Task: estimate the DFT (r2SCAN) result for barium disilicate (BaSi2O5) (C2/c).
Answer: bulk modulus B0 56 GPa

Task: estimate the r²SCAN+U result for Ba3Mo2O8 (C2).
Answer: bulk modulus B0 58 GPa